Relaxed structures from a DFT study of these cases:
- bis(ethylcyclopentadienyl)ruthenium adsorbed on a full inhibitor layer of 2,2,6,6-tetramethyl-3,5-heptanedione (enol) (bound by Hthd → C11H19O2* + ½ H2; 1.7 per nm²) on bare TiN(100)
- the reaction [C11H19O2]* + Ru(EtCp)2 → EtCp* + [C11H19O2]Ru(EtCp)* (Ru(EtCp)2 = bis(ethylcyclopentadienyl)ruthenium) at a full inhibitor layer of 2,2,6,6-tetramethyl-3,5-heptanedione (enol) (bound by Hthd → C11H19O2* + ½ H2; 1.7 per nm²) on bare TiN(100)
- bis(ethylcyclopentadienyl)ruthenium adsorbed on a full inhibitor layer of 2,2,6,6-tetramethyl-3,5-heptanedione (enol) (bound by Hthd → C11H19O2* + ½ H2; 1.7 per nm²), less one molecule per cell, on bare TiN(100)
- the reaction [C11H19O2]* + Ru(EtCp)2 → EtCp* + [C11H19O2]Ru(EtCp)* (Ru(EtCp)2 = bis(ethylcyclopentadienyl)ruthenium) at a full inhibitor layer of 2,2,6,6-tetramethyl-3,5-heptanedione (enol) (bound by Hthd → C11H19O2* + ½ H2; 1.7 per nm²), less one molecule per cell, on bare TiN(100)
- the reaction Ru(EtCp)2 → C14H17Ru* + H* (by C-H scission, on the surface's metal atoms; Ru(EtCp)2 = bis(ethylcyclopentadienyl)ruthenium) at a full inhibitor layer of 2,2,6,6-tetramethyl-3,5-heptanedione (enol) (bound by Hthd → C11H19O2* + ½ H2; 1.7 per nm²), less one molecule per cell, on bare TiN(100)

They can include metastable forms and reference structures, such as a clean host or a free molecule. Learned potentials proposed many of the starting structures, and made any amorphous part.

A slab (C47H75N80O6RuTi80), relaxed in r2SCAN+rVV10 with the first 80 atoms held:
289
Lattice="13.3585 0 0 0 13.3585 0 0 0 30" pbc="T T F"
N 0 0 6
N 6.679 0 6
Ti 4.676 0.668 6
Ti 11.355 0.668 6
N 2.672 1.336 6
N 9.351 1.336 6
Ti 0.668 2.004 6
Ti 7.347 2.004 6
N 5.343 2.672 6
N 12.023 2.672 6
Ti 3.34 3.34 6
Ti 10.019 3.34 6
N 1.336 4.008 6
N 8.015 4.008 6
Ti 6.011 4.676 6
Ti 12.691 4.676 6
N 4.008 5.343 6
N 10.687 5.343 6
Ti 2.004 6.011 6
Ti 8.683 6.011 6
N 0 6.679 6
N 6.679 6.679 6
Ti 4.676 7.347 6
Ti 11.355 7.347 6
N 2.672 8.015 6
N 9.351 8.015 6
Ti 0.668 8.683 6
Ti 7.347 8.683 6
N 5.343 9.351 6
N 12.023 9.351 6
Ti 3.34 10.019 6
Ti 10.019 10.019 6
N 1.336 10.687 6
N 8.015 10.687 6
Ti 6.011 11.355 6
Ti 12.691 11.355 6
N 4.008 12.023 6
N 10.687 12.023 6
Ti 2.004 12.691 6
Ti 8.683 12.691 6
Ti 0 0 8.112
Ti 6.679 0 8.112
N 4.676 0.668 8.112
N 11.355 0.668 8.112
Ti 2.672 1.336 8.112
Ti 9.351 1.336 8.112
N 0.668 2.004 8.112
N 7.347 2.004 8.112
Ti 5.343 2.672 8.112
Ti 12.023 2.672 8.112
N 3.34 3.34 8.112
N 10.019 3.34 8.112
Ti 1.336 4.008 8.112
Ti 8.015 4.008 8.112
N 6.011 4.676 8.112
N 12.691 4.676 8.112
Ti 4.008 5.343 8.112
Ti 10.687 5.343 8.112
N 2.004 6.011 8.112
N 8.683 6.011 8.112
Ti 0 6.679 8.112
Ti 6.679 6.679 8.112
N 4.676 7.347 8.112
N 11.355 7.347 8.112
Ti 2.672 8.015 8.112
Ti 9.351 8.015 8.112
N 0.668 8.683 8.112
N 7.347 8.683 8.112
Ti 5.343 9.351 8.112
Ti 12.023 9.351 8.112
N 3.34 10.019 8.112
N 10.019 10.019 8.112
Ti 1.336 10.687 8.112
Ti 8.015 10.687 8.112
N 6.011 11.355 8.112
N 12.691 11.355 8.112
Ti 4.008 12.023 8.112
Ti 10.687 12.023 8.112
N 2.004 12.691 8.112
N 8.683 12.691 8.112
Ti 4.706 0.677 10.228
Ti 11.385 0.674 10.226
N 2.673 1.34 10.243
N 9.35 1.331 10.244
Ti 0.639 1.998 10.226
Ti 7.317 1.996 10.228
Ti 3.361 3.333 10.237
Ti 10.038 3.323 10.216
N 1.338 4.004 10.245
N 8.02 4.002 10.238
Ti 6.005 4.657 10.214
Ti 12.687 4.675 10.237
N 4.001 5.342 10.239
N 10.686 5.345 10.24
Ti 1.983 6.022 10.22
Ti 8.683 6.016 10.223
N 6.681 6.676 10.236
Ti 4.68 7.337 10.219
Ti 11.38 7.358 10.223
N 2.666 8.015 10.241
N 9.355 8.016 10.241
Ti 0.64 8.672 10.225
Ti 7.342 8.693 10.219
N 5.341 9.354 10.236
Ti 3.339 10.014 10.223
Ti 10.039 10.008 10.22
N 1.336 10.684 10.241
N 8.022 10.688 10.238
Ti 6.018 11.373 10.214
Ti 12.694 11.354 10.237
N 4.003 12.028 10.238
N 10.685 12.026 10.245
Ti 1.986 12.707 10.215
Ti 8.663 12.697 10.236
N 6.681 0.001 10.264
N 5.342 2.671 10.267
N 12.022 2.675 10.263
N 13.357 6.674 10.263
N 12.023 9.356 10.265
N 0.001 13.355 10.263
Ti 2.682 1.344 12.23
Ti 9.343 1.329 12.23
Ti 1.328 4.017 12.236
Ti 8.012 4.02 12.217
Ti 4.017 5.337 12.231
Ti 10.686 5.34 12.228
Ti 6.682 6.688 12.226
Ti 2.677 8.015 12.227
Ti 9.344 8.015 12.227
Ti 5.34 9.342 12.225
Ti 1.335 10.688 12.229
Ti 8.006 10.693 12.231
Ti 4.011 12.011 12.216
Ti 10.695 12.013 12.236
N 4.654 0.66 12.331
N 11.336 0.651 12.321
N 0.688 2.019 12.319
N 7.37 2.014 12.33
N 10.001 3.348 12.335
N 6.021 4.693 12.336
N 12.687 4.675 12.347
N 2.022 6.01 12.349
N 11.33 7.336 12.32
N 0.69 8.694 12.326
N 6.002 11.337 12.337
N 12.694 11.354 12.348
N 2.024 12.682 12.33
Ti 0.005 0.006 12.413
Ti 6.672 0.007 12.419
Ti 5.352 2.667 12.429
Ti 12.021 2.663 12.416
N 3.326 3.349 12.376
N 8.681 6.012 12.395
Ti 13.352 6.688 12.414
N 4.678 7.346 12.39
N 7.343 8.685 12.39
Ti 12.023 9.341 12.42
N 3.342 10.018 12.395
N 9.999 10.021 12.351
N 8.698 12.681 12.372
O 6.588 0.027 14.398
O 0.084 0.125 14.37
O 11.968 2.531 14.371
O 5.456 2.659 14.416
O 13.336 6.773 14.376
O 12.004 9.264 14.391
H 2.765 0.333 14.608
H 9.31 2.405 14.651
H 1.66 4.91 14.713
H 6.388 10.939 14.788
H 10.349 11.104 14.784
H 1.721 11.599 14.848
H 10.512 4.479 14.897
H 5.85 5.116 14.854
H 4.135 4.81 15.146
H 8.076 11.314 15.158
H 0.178 4.273 15.444
H 2.666 7.009 15.404
H 11.86 11.786 15.402
C 6.425 0.148 15.647
C 0.232 0.455 15.587
C 11.854 2.219 15.597
C 5.101 4.976 15.635
C 0.026 6.982 15.623
C 12.025 9.074 15.643
C 7.099 11.097 15.6
C 2.643 0.624 15.657
H 9.58 1.015 15.728
H 2.483 1.705 15.706
C 9.441 2.1 15.694
C 5.675 2.54 15.658
C 1.139 4.742 15.661
H 9.347 9.048 15.734
C 10.92 11.316 15.694
C 1.577 11.725 15.925
C 10.563 4.331 15.979
H 3.576 0.399 16.173
C 12.73 1.341 16.247
H 8.523 2.337 16.23
H 5.04 5.889 16.23
H 7.178 10.176 16.177
H 0.684 11.166 16.21
C 6.062 1.345 16.278
C 10.651 2.835 16.303
H 1.734 4.05 16.258
C 12.717 8.03 16.269
H 4.557 11.613 16.335
H 10.354 12.024 16.3
C 1.457 13.214 16.271
H 9.671 4.77 16.429
H 11.432 4.877 16.352
C 0.973 6.071 16.404
C 2.311 6.825 16.423
H 2.431 11.279 16.439
C 5.48 3.797 16.528
H 7.571 4.381 16.531
C 11.155 10.021 16.477
C 6.629 12.241 16.498
C 9.823 9.284 16.69
H 3.065 6.233 16.939
H 2.204 7.786 16.933
H 3.452 3.239 17.112
C 5.288 11.832 17.117
H 9.978 8.352 17.238
H 8.601 12.82 17.234
H 12.742 1.347 17.326
C 6.784 4.155 17.252
H 12.748 8.04 17.347
H 4.633 8.491 17.325
H 9.144 9.919 17.263
H 6.081 1.347 17.36
C 4.389 3.547 17.578
C 7.639 12.487 17.625
H 5.417 10.934 17.73
C 1.464 0.045 17.786
C 10.656 2.629 17.816
C 0.538 5.807 17.848
H 12.751 10.764 17.779
H 4.883 12.624 17.752
H 7.13 3.343 17.895
H 6.628 5.044 17.87
H 12.904 5.354 17.898
H 7.254 8.789 17.907
C 11.745 10.349 17.852
H 1.465 1.102 18.059
H 10.637 1.568 18.076
H 4.21 4.463 18.148
C 5.165 8.009 18.132
H 9.768 3.096 18.248
H 7.794 11.56 18.186
H 2.369 12.953 18.203
H 4.682 2.767 18.284
H 11.535 3.083 18.281
H 1.246 5.116 18.315
H 11.109 11.087 18.349
H 0.601 12.926 18.258
H 7.283 13.243 18.328
H 0.529 6.719 18.448
C 6.55 8.169 18.44
H 11.786 9.469 18.496
H 3.589 6.75 19.117
C 4.616 7.085 19.075
H 2.166 8.927 19.085
H 1.592 10.544 19.49
C 6.852 7.346 19.567
H 3.87 11.282 19.568
C 1.616 9.507 19.829
H 0.586 9.149 19.856
C 5.656 6.666 19.968
H 7.821 7.248 20.031
Ru 5.343 8.819 20.148
H 6.441 11.538 20.328
C 4.346 10.749 20.377
H 5.65 4.643 20.592
C 5.71 10.882 20.775
C 5.516 5.636 21.043
C 2.271 9.381 21.2
C 3.712 9.786 21.225
H 4.488 5.662 21.418
H 2.192 8.35 21.558
H 7.529 5.684 21.858
H 1.721 9.998 21.922
C 5.931 10.004 21.88
C 6.498 5.802 22.195
C 4.701 9.331 22.156
H 6.859 9.878 22.416
H 6.404 6.795 22.639
H 4.532 8.607 22.939
H 6.317 5.056 22.97

A slab (C47H75N80O6RuTi80), relaxed in r2SCAN+rVV10 with the first 80 atoms held:
289
Lattice="13.3585 0 0 0 13.3585 0 0 0 30" pbc="T T F"
N 0 0 6
N 6.679 0 6
Ti 4.676 0.668 6
Ti 11.355 0.668 6
N 2.672 1.336 6
N 9.351 1.336 6
Ti 0.668 2.004 6
Ti 7.347 2.004 6
N 5.343 2.672 6
N 12.023 2.672 6
Ti 3.34 3.34 6
Ti 10.019 3.34 6
N 1.336 4.008 6
N 8.015 4.008 6
Ti 6.011 4.676 6
Ti 12.691 4.676 6
N 4.008 5.343 6
N 10.687 5.343 6
Ti 2.004 6.011 6
Ti 8.683 6.011 6
N 0 6.679 6
N 6.679 6.679 6
Ti 4.676 7.347 6
Ti 11.355 7.347 6
N 2.672 8.015 6
N 9.351 8.015 6
Ti 0.668 8.683 6
Ti 7.347 8.683 6
N 5.343 9.351 6
N 12.023 9.351 6
Ti 3.34 10.019 6
Ti 10.019 10.019 6
N 1.336 10.687 6
N 8.015 10.687 6
Ti 6.011 11.355 6
Ti 12.691 11.355 6
N 4.008 12.023 6
N 10.687 12.023 6
Ti 2.004 12.691 6
Ti 8.683 12.691 6
Ti 0 0 8.112
Ti 6.679 0 8.112
N 4.676 0.668 8.112
N 11.355 0.668 8.112
Ti 2.672 1.336 8.112
Ti 9.351 1.336 8.112
N 0.668 2.004 8.112
N 7.347 2.004 8.112
Ti 5.343 2.672 8.112
Ti 12.023 2.672 8.112
N 3.34 3.34 8.112
N 10.019 3.34 8.112
Ti 1.336 4.008 8.112
Ti 8.015 4.008 8.112
N 6.011 4.676 8.112
N 12.691 4.676 8.112
Ti 4.008 5.343 8.112
Ti 10.687 5.343 8.112
N 2.004 6.011 8.112
N 8.683 6.011 8.112
Ti 0 6.679 8.112
Ti 6.679 6.679 8.112
N 4.676 7.347 8.112
N 11.355 7.347 8.112
Ti 2.672 8.015 8.112
Ti 9.351 8.015 8.112
N 0.668 8.683 8.112
N 7.347 8.683 8.112
Ti 5.343 9.351 8.112
Ti 12.023 9.351 8.112
N 3.34 10.019 8.112
N 10.019 10.019 8.112
Ti 1.336 10.687 8.112
Ti 8.015 10.687 8.112
N 6.011 11.355 8.112
N 12.691 11.355 8.112
Ti 4.008 12.023 8.112
Ti 10.687 12.023 8.112
N 2.004 12.691 8.112
N 8.683 12.691 8.112
Ti 4.706 0.676 10.228
Ti 11.385 0.673 10.226
N 2.673 1.341 10.243
N 9.35 1.331 10.243
Ti 0.639 1.998 10.226
Ti 7.317 1.997 10.228
Ti 3.36 3.334 10.237
Ti 10.038 3.323 10.216
N 1.338 4.005 10.245
N 8.02 4.003 10.238
Ti 6.005 4.657 10.215
Ti 12.687 4.675 10.237
N 4.001 5.342 10.239
N 10.687 5.345 10.241
Ti 1.983 6.022 10.22
Ti 8.684 6.016 10.223
N 6.681 6.676 10.236
Ti 4.68 7.337 10.219
Ti 11.381 7.357 10.224
N 2.666 8.015 10.241
N 9.356 8.016 10.241
Ti 0.64 8.673 10.225
Ti 7.343 8.694 10.219
N 5.341 9.354 10.236
Ti 3.338 10.014 10.223
Ti 10.039 10.008 10.221
N 1.336 10.685 10.241
N 8.022 10.688 10.238
Ti 6.018 11.373 10.214
Ti 12.694 11.354 10.238
N 4.003 12.028 10.238
N 10.685 12.025 10.246
Ti 1.985 12.707 10.215
Ti 8.663 12.697 10.236
N 6.682 0.001 10.264
N 5.341 2.672 10.267
N 12.022 2.674 10.263
N -0.001 6.675 10.264
N 12.023 9.356 10.266
N 0.001 13.355 10.263
Ti 2.682 1.343 12.23
Ti 9.343 1.329 12.229
Ti 1.329 4.017 12.236
Ti 8.012 4.019 12.217
Ti 4.017 5.337 12.232
Ti 10.687 5.341 12.229
Ti 6.682 6.688 12.226
Ti 2.677 8.015 12.227
Ti 9.345 8.015 12.228
Ti 5.34 9.342 12.225
Ti 1.335 10.689 12.229
Ti 8.006 10.693 12.231
Ti 4.011 12.011 12.216
Ti 10.695 12.013 12.236
N 4.654 0.66 12.331
N 11.336 0.651 12.32
N 0.688 2.019 12.32
N 7.37 2.014 12.329
N 10 3.347 12.332
N 6.021 4.693 12.338
N 12.687 4.675 12.346
N 2.023 6.01 12.35
N 11.331 7.336 12.323
N 0.69 8.694 12.326
N 6.002 11.337 12.336
N 12.694 11.354 12.348
N 2.024 12.683 12.331
Ti 0.005 0.007 12.414
Ti 6.672 0.007 12.418
Ti 5.352 2.667 12.427
Ti 12.02 2.663 12.415
N 3.326 3.349 12.375
N 8.681 6.012 12.395
Ti 13.354 6.688 12.416
N 4.678 7.346 12.39
N 7.343 8.685 12.389
Ti 12.024 9.341 12.422
N 3.342 10.018 12.395
N 9.999 10.021 12.351
N 8.698 12.681 12.372
O 6.587 0.028 14.395
O 0.079 0.126 14.37
O 11.959 2.533 14.369
O 5.453 2.652 14.413
O 13.35 6.767 14.381
O 12.01 9.265 14.393
H 2.757 0.346 14.636
H 9.294 2.352 14.628
H 1.682 4.912 14.74
H 6.398 10.932 14.766
H 10.341 11.093 14.785
H 10.402 4.442 14.867
H 5.801 5.112 14.858
H 1.735 11.606 14.858
H 4.089 4.781 15.148
H 8.079 11.322 15.155
H 0.173 4.266 15.403
H 11.845 11.784 15.41
H 2.686 6.987 15.543
C 6.412 0.139 15.644
C 0.212 0.451 15.59
C 11.828 2.211 15.591
C 5.053 4.959 15.637
C 0.021 6.971 15.63
C 12.025 9.069 15.644
C 7.1 11.092 15.585
C 2.621 0.631 15.685
H 9.555 0.982 15.734
H 2.454 1.71 15.736
C 9.414 2.065 15.679
C 5.655 2.529 15.658
C 1.126 4.727 15.665
H 9.349 9.028 15.733
C 10.908 11.306 15.697
C 10.508 4.309 15.947
C 1.563 11.725 15.931
H 3.549 0.408 16.21
C 12.698 1.33 16.245
H 8.488 2.31 16.197
H 4.978 5.868 16.236
H 7.183 10.168 16.157
H 0.663 11.164 16.189
C 6.038 1.331 16.278
C 10.614 2.817 16.286
H 1.696 4.021 16.269
H 11.393 4.862 16.268
C 12.714 8.023 16.27
H 4.539 11.609 16.271
H 10.334 12.009 16.303
C 1.432 13.213 16.283
H 9.638 4.753 16.435
C 0.934 6.04 16.431
C 5.447 3.783 16.528
H 7.536 4.376 16.517
C 2.273 6.785 16.536
C 11.15 10.011 16.479
H 2.404 11.277 16.465
C 6.609 12.224 16.486
C 9.821 9.266 16.69
H 3.42 3.231 17.112
H 2.996 6.181 17.086
H 2.142 7.738 17.056
C 5.256 11.803 17.072
C 6.753 4.154 17.245
H 9.982 8.334 17.238
H 12.698 1.33 17.324
H 12.735 8.03 17.349
H 9.137 9.896 17.263
H 8.569 12.793 17.255
H 6.046 1.329 17.36
H 4.608 8.253 17.409
C 4.361 3.522 17.58
C 7.6 12.463 17.631
H 5.37 10.888 17.662
H 4.842 12.578 17.722
C 1.423 0.038 17.799
C 10.615 2.622 17.8
H 12.793 5.291 17.836
C 0.429 5.741 17.846
H 12.737 10.774 17.777
H 7.104 3.349 17.895
H 6.596 5.047 17.858
H 7.187 8.834 17.941
C 11.738 10.343 17.854
H 1.407 1.094 18.075
H 10.61 1.563 18.068
H 9.718 3.078 18.226
H 4.191 4.43 18.166
H 7.744 11.536 18.194
H 2.329 12.958 18.223
H 4.651 2.727 18.27
H 11.486 3.091 18.266
H 1.112 5.036 18.328
C 5.176 7.9 18.256
H 0.561 12.906 18.261
H 7.237 13.221 18.328
H 11.093 11.071 18.354
H 0.394 6.637 18.467
C 6.541 8.21 18.538
H 11.796 9.464 18.497
H 2.069 8.64 19.214
C 4.708 7.022 19.283
H 3.717 6.599 19.357
H 3.585 11.175 19.42
H 1.389 10.248 19.465
C 6.909 7.529 19.736
C 1.492 9.254 19.908
H 0.49 8.831 19.997
H 6.13 11.726 20.1
C 5.777 6.792 20.21
H 7.881 7.553 20.206
Ru 5.28 8.915 20.189
H 5.598 4.016 20.274
C 4.116 10.764 20.264
H 7.254 4.492 20.641
C 5.467 11.052 20.62
C 6.236 4.466 21.037
C 3.581 9.836 21.213
C 2.18 9.316 21.266
C 5.754 5.875 21.39
H 2.191 8.323 21.724
H 4.738 5.83 21.792
C 5.779 10.307 21.796
H 6.228 3.818 21.915
H 1.595 9.956 21.939
H 6.385 6.293 22.18
C 4.62 9.559 22.16
H 6.72 10.319 22.323
H 4.529 8.901 23.012

A slab (C47H75N80O6RuTi80), relaxed in r2SCAN+rVV10 with the first 80 atoms held:
289
Lattice="13.3585 0 0 0 13.3585 0 0 0 30" pbc="T T F"
N 0 0 6
N 6.679 0 6
Ti 4.676 0.668 6
Ti 11.355 0.668 6
N 2.672 1.336 6
N 9.351 1.336 6
Ti 0.668 2.004 6
Ti 7.347 2.004 6
N 5.343 2.672 6
N 12.023 2.672 6
Ti 3.34 3.34 6
Ti 10.019 3.34 6
N 1.336 4.008 6
N 8.015 4.008 6
Ti 6.011 4.676 6
Ti 12.691 4.676 6
N 4.008 5.343 6
N 10.687 5.343 6
Ti 2.004 6.011 6
Ti 8.683 6.011 6
N 0 6.679 6
N 6.679 6.679 6
Ti 4.676 7.347 6
Ti 11.355 7.347 6
N 2.672 8.015 6
N 9.351 8.015 6
Ti 0.668 8.683 6
Ti 7.347 8.683 6
N 5.343 9.351 6
N 12.023 9.351 6
Ti 3.34 10.019 6
Ti 10.019 10.019 6
N 1.336 10.687 6
N 8.015 10.687 6
Ti 6.011 11.355 6
Ti 12.691 11.355 6
N 4.008 12.023 6
N 10.687 12.023 6
Ti 2.004 12.691 6
Ti 8.683 12.691 6
Ti 0 0 8.112
Ti 6.679 0 8.112
N 4.676 0.668 8.112
N 11.355 0.668 8.112
Ti 2.672 1.336 8.112
Ti 9.351 1.336 8.112
N 0.668 2.004 8.112
N 7.347 2.004 8.112
Ti 5.343 2.672 8.112
Ti 12.023 2.672 8.112
N 3.34 3.34 8.112
N 10.019 3.34 8.112
Ti 1.336 4.008 8.112
Ti 8.015 4.008 8.112
N 6.011 4.676 8.112
N 12.691 4.676 8.112
Ti 4.008 5.343 8.112
Ti 10.687 5.343 8.112
N 2.004 6.011 8.112
N 8.683 6.011 8.112
Ti 0 6.679 8.112
Ti 6.679 6.679 8.112
N 4.676 7.347 8.112
N 11.355 7.347 8.112
Ti 2.672 8.015 8.112
Ti 9.351 8.015 8.112
N 0.668 8.683 8.112
N 7.347 8.683 8.112
Ti 5.343 9.351 8.112
Ti 12.023 9.351 8.112
N 3.34 10.019 8.112
N 10.019 10.019 8.112
Ti 1.336 10.687 8.112
Ti 8.015 10.687 8.112
N 6.011 11.355 8.112
N 12.691 11.355 8.112
Ti 4.008 12.023 8.112
Ti 10.687 12.023 8.112
N 2.004 12.691 8.112
N 8.683 12.691 8.112
Ti 4.706 0.675 10.227
Ti 11.385 0.675 10.225
N 2.673 1.34 10.242
N 9.35 1.332 10.242
Ti 0.638 1.999 10.226
Ti 7.317 1.995 10.227
Ti 3.361 3.334 10.236
Ti 10.037 3.326 10.216
N 1.338 4.005 10.247
N 8.019 4.002 10.239
Ti 6.005 4.658 10.22
Ti 12.687 4.678 10.238
N 4 5.342 10.241
N 10.687 5.347 10.242
Ti 1.982 6.023 10.224
Ti 8.683 6.017 10.225
N 6.681 6.675 10.236
Ti 4.681 7.334 10.222
Ti 11.384 7.357 10.228
N 2.667 8.014 10.243
N 9.357 8.016 10.241
Ti 0.641 8.672 10.225
Ti 7.343 8.691 10.219
N 5.341 9.354 10.235
Ti 3.338 10.012 10.222
Ti 10.04 10.008 10.219
N 1.336 10.684 10.24
N 8.023 10.687 10.237
Ti 6.018 11.372 10.213
Ti 12.695 11.355 10.236
N 4.003 12.027 10.237
N 10.685 12.026 10.244
Ti 1.985 12.707 10.215
Ti 8.664 12.697 10.233
N 6.681 -0.001 10.262
N 5.342 2.671 10.264
N 12.022 2.677 10.262
N -0.001 6.675 10.27
N 12.024 9.356 10.263
N 0.001 13.356 10.262
Ti 2.679 1.341 12.229
Ti 9.342 1.33 12.227
Ti 1.326 4.018 12.236
Ti 8.01 4.019 12.219
Ti 4.017 5.333 12.236
Ti 10.687 5.343 12.231
Ti 6.685 6.689 12.231
Ti 2.677 8.014 12.23
Ti 9.347 8.016 12.228
Ti 5.34 9.344 12.222
Ti 1.337 10.69 12.227
Ti 8.008 10.692 12.229
Ti 4.013 12.011 12.214
Ti 10.694 12.016 12.235
N 4.654 0.652 12.326
N 11.334 0.654 12.317
N 0.687 2.022 12.319
N 7.371 2.009 12.328
N 9.998 3.348 12.33
N 11.334 7.339 12.332
N 0.691 8.695 12.325
N 10 10.023 12.349
N 6.003 11.333 12.336
N 12.695 11.358 12.342
N 2.021 12.682 12.33
Ti 0.001 0.01 12.413
Ti 5.355 2.656 12.418
Ti 12.018 2.666 12.412
N 3.325 3.346 12.372
N 6.02 4.69 12.351
N 12.688 4.68 12.351
N 2.023 6.009 12.359
N 8.682 6.013 12.395
Ti 13.353 6.692 12.434
N 4.678 7.346 12.39
N 7.346 8.686 12.379
Ti 12.025 9.347 12.415
N 3.342 10.017 12.394
N 8.699 12.681 12.368
Ti 6.676 13.356 12.416
O 0.046 0.159 14.365
O 5.439 2.572 14.394
O 11.941 2.554 14.365
O 0.007 6.787 14.418
O 12.03 9.319 14.377
O 6.606 13.33 14.401
H 2.716 0.198 14.566
H 9.257 2.34 14.654
H 10.399 4.436 14.806
H 1.68 4.996 14.846
H 10.4 11.194 14.761
H 5.458 5.008 14.861
H 6.1 7.322 14.876
H 6.388 10.831 14.851
H 1.49 11.563 14.879
H 3.804 4.422 15.063
H 8.068 11.299 15.161
H 7.533 8.251 15.313
H 11.888 11.892 15.419
H 2.455 1.658 15.545
H 0.201 4.318 15.535
C 6.401 0.084 15.645
C 0.188 0.483 15.585
C 2.603 0.574 15.588
C 11.812 2.248 15.59
C 5.554 2.43 15.646
C 4.698 4.749 15.6
C 6.883 7.439 15.635
H 9.455 9.131 15.573
C 12.083 9.169 15.632
C 7.114 11.051 15.637
C 9.393 2.09 15.711
H 7.477 6.523 15.658
C 0.052 7.051 15.657
C 10.952 11.401 15.684
H 9.535 1.01 15.8
C 1.145 4.808 15.781
H 2.741 7.074 15.816
C 10.459 4.342 15.893
C 1.485 11.727 15.959
H 3.533 0.381 16.121
C 12.686 1.369 16.246
H 8.472 2.355 16.233
H 11.303 4.941 16.24
H 4.449 5.635 16.176
H 7.256 10.163 16.248
C 5.972 1.255 16.272
C 10.597 2.865 16.28
H 9.545 4.761 16.322
C 12.795 8.148 16.267
H 4.549 11.575 16.35
H 10.358 12.09 16.287
C 1.41 13.228 16.262
H 1.737 4.127 16.393
H 0.637 11.183 16.376
H 2.399 11.299 16.377
C 5.209 3.642 16.516
H 7.242 4.411 16.519
C 0.908 6.121 16.528
C 11.185 10.096 16.451
C 6.622 12.197 16.512
C 9.869 9.318 16.567
C 2.227 6.877 16.761
H 5.648 8.643 16.933
C 6.237 7.722 16.991
H 3.289 2.792 17.123
H 10.022 8.36 17.067
H 9.144 9.889 17.146
C 5.279 11.786 17.134
C 6.475 4.112 17.239
H 5.524 6.928 17.213
H 8.564 12.901 17.205
H 12.696 1.375 17.325
H 2.034 7.833 17.252
H 12.842 8.19 17.344
H 5.932 1.243 17.353
H 2.891 6.291 17.401
C 4.153 3.281 17.57
C 7.64 12.498 17.622
H 5.395 10.879 17.732
C 1.456 0.104 17.769
C 10.62 2.719 17.8
H 12.638 5.399 17.801
H 4.873 12.568 17.779
H 6.891 3.321 17.868
H 6.252 4.967 17.883
C 0.283 5.817 17.896
C 11.687 10.395 17.866
H 12.678 10.851 17.87
H 1.486 1.169 18.01
H 10.609 1.67 18.102
H 3.804 4.187 18.07
H 8.34 5.904 18.121
C 7.208 7.844 18.131
H 9.733 3.197 18.225
H 11.501 3.195 18.237
H 7.887 11.586 18.168
H 2.354 12.999 18.184
H 4.557 2.615 18.336
H 10.995 11.092 18.346
H 0.59 13.022 18.27
H 7.253 13.224 18.339
H 0.906 5.087 18.419
H 0.222 6.704 18.529
H 11.718 9.496 18.484
C 8.171 6.872 18.566
H 6.746 9.871 18.947
C 7.341 8.974 19.001
H 3.622 8.291 19.244
H 4.418 5.706 19.417
C 8.882 7.402 19.687
C 8.367 8.706 19.959
H 9.666 6.9 20.233
Ru 6.757 7.252 20.181
C 4.919 6.106 20.287
C 3.665 8.378 20.335
H 3.18 10.488 20.272
H 4.912 10.145 20.409
H 2.675 8.071 20.698
H 8.689 9.367 20.749
C 3.918 9.827 20.729
C 4.684 7.404 20.843
H 6.318 4.458 20.877
C 5.922 5.446 21.061
H 3.858 9.961 21.811
C 5.554 7.538 21.974
C 6.316 6.335 22.108
H 5.636 8.408 22.608
H 7.066 6.139 22.859
